Computed values

SrZnSeO5 (C2/c); EV93; calculated direct gap Eg,dir 1.411 eV